DFT results

| Formula | Symmetry | Case | Theory | Remark | Result |
|---|---|---|---|---|---|
| AuBa6Pd2Rh | R3, No. 146 | neutral palladium monovacancy (V_Pd) (next to 6 Ba and 1 Rh), 30 atoms per supercell | PBEsol | - | density of states within about 0.4 eV of the Fermi level 0.639 states/eV per atom |
| Cd5Hg2Se2Te8Zn3 | Pm, No. 6 | - | PET-OMat-S (machine-learned potential) | - | transverse speed of sound in a polycrystal 1.629 km/s; elastic Debye temperature 169.1 K |
| Ba2Br2CN2(0 1 0) surface | C2/m, No. 12 | slab thickness = 11.5 Å | LDA | doubtful: it includes the strain energy of another functional's geometry | surface energy 0.4 J/m² |
| Pd2TiZn3(1 1 0) surface | P4mm, No. 99 | slab thickness = 6.7 Å | PBEsol | - | magnetic moment 0.0 μB per atom |
| CdZn4Te5 | I-4 | (100) surface, 4.9 Å film | WC | doubtful: it includes the strain energy of another functional's geometry | surface energy 0.5 J/m² |
| Heusler Ru2SnZr | - | silicon substitutional on tin (Si_Sn), 1-in-8 replacement | rev-vdW-DF2 | - | density of states within about 0.4 eV of the Fermi level 0.234 states/eV per atom |
| AlGa3N3P | Pm, No. 6 | neutral gallium monovacancy (V_Ga) (site 1 of 3), 32 atoms per supercell | r2SCAN+rVV10 | doubtful: the moment doesn't fit the electron count, so bands are partly filled on this k-mesh | net spin moment of the cell 0.852 μB; largest spin moment on one atom 0.222 μB |
| Ge2TiZr2 | P4/mbm, No. 127 | - | r2SCAN | - | volume 18 Å³ per atom |
| Hf3S3Se2Te | P3m1, No. 156 | arsenic substitutional on tellurium (As_Te), 1-in-4 replacement | TM | - | density of states within about 0.4 eV of the Fermi level 0.132 states/eV per atom |
| GeRh2(1 0 0) surface | Pnma, No. 62 | slab thickness = 10.8 Å | HSE06 | - | work function 4.6 eV |
| Fe3IrSi4 | R3, No. 146 | germanium substitutional on silicon (Ge_Si) (next to 6 Fe, 1 Ir and 6 Si), 1-in-16 replacement | r2SCAN | doubtful: the cells may differ in a second way, such as a distortion that only some of them made, so their differences needn't come from the stated change | largest spin moment on one atom 1.592 μB |
| Ga2In2S3Se3(1 0 0) surface | C2, No. 5 | slab thickness = 9.5 Å | mBEEF | - | ionization energy 6.2 eV |
| MgPt2Sn3Sr2(0 1 0) surface | Cm, No. 8 | slab thickness = 11.1 Å | PBEsol | - | calculated band gap 0.0 eV |
| O8SnV3 | P1, No. 1 | chromium substitutional on vanadium (Cr_V) (site 3 of 3), 1-in-9 replacement | r2SCAN+rVV10 | - | net spin moment of the cell 10 μB; largest spin moment on one atom 2.500 μB |
| B2Ba2NiO6 | C2/m, No. 12 | - | PBEsol | - | formation energy -2.4 eV per atom |
| Mg2PtSn | P63/mmc | (11-20) surface, 11.5 Å film | AM05 | doubtful | density of states within about 0.2 eV of the Fermi level 0.273 states/eV per atom |
| Sc4Zr5 | I4/mmm | - | PBEsol | - | formation energy 0.0 eV per atom |
| Ir23Nb8Ta | P4/mmm, No. 123 | - | HSE06 | - | density of states within about 0.4 eV of the Fermi level 0.301 states/eV per atom |
| Cu4Pd5W(1 1 0) surface | P4/mmm, No. 123 | slab thickness = 5.9 Å | HISS | doubtful | density of states within about 0.2 eV of the Fermi level 0.246 states/eV per atom |
| Pb3SeTe2(0 0 1) surface | Immm, No. 71 | slab thickness = 6.7 Å | PBEsol | - | surface energy 0.5 J/m² |
| Cu2F6La(1 1 0) surface | C2/m, No. 12 | slab thickness = 7.4 Å | WC | - | magnetic moment 0.1 μB per atom |
| In5N2P3 | Cm, No. 8 | neutral phosphorus self-interstitial (P_i), pure-element reservoirs, 30-atom supercell | r2SCAN+D3(BJ)-ATM | - | formation energy 2.7 eV |
| TaCo2Al5 | I4/mmm | - | PBEsol | - | elastic constant C33 256.7 GPa; elastic constant C44 116.2 GPa; Poisson's ratio (Hill average) 0.217; longitudinal speed of sound in a polycrystal 6.724 km/s; transverse speed of sound in a polycrystal 4.040 km/s; elastic Debye temperature 559.3 K |
| NiCu3 | I4/mmm | (100) surface, 8.9 Å film | PBEsol | - | surface energy 2.1 J/m² |
| Ni3O4 | I41/amd | B substituting for O, 1 in 16 | PBEsol | doubtful | density of states within about 0.4 eV of the Fermi level 0.542 states/eV per atom; spin polarisation near the Fermi level 59.02 %; net spin moment of the cell 2.998 μB; largest spin moment on one atom 1.211 μB |
| AuCoF6 | P-1, No. 2 | - | PBEsol+SOC | doubtful | hole mass (harmonic mean over directions) 3.559 m_e |
| HgS3Sn2 | I4/mmm, No. 139 | neutral tin-on-sulfur antisite defect (Sn_S) (next to 4 Hg and 2 Sn), 30 atoms per supercell | HSE06 | - | density of states within about 0.4 eV of the Fermi level 0.186 states/eV per atom |
| MgSnCoF6 | P312 | (11-20) surface, 5.3 Å film | HSE06 | - | mean distance to the nearest neighbour 1.968 Å; distance between the film's outermost nuclei 4.630 Å; shortest distance between two atoms 1.904 Å |
| BeHgS2(1 0 0) surface | Pna21, No. 33 | slab thickness = 16.0 Å | HSE12s | - | electron affinity 3.9 eV |
| lanthanum yttrium oxide (LaYO3) | P6/mmm, No. 191 | - | HSE12 | - | calculated smallest direct gap 3.604 eV |
| BiLa2O4SbTe2 | Amm2, No. 38 | - | r2SCAN | - | hole mass (harmonic mean over directions) 0.822 m_e; highest zone-centre vibration of the computed cell 508.3 cm⁻¹; energy of mixing from LaBiO2Te and LaSbO2Te in the I4mm structure -13.14 meV/atom |
| Hf5IrGa2 | Fmmm | neutral Ga vacancy, 32-atom cell, from the pure elements | HSE06 | doubtful: it includes the strain energy of another functional's geometry | formation energy 2.1 eV |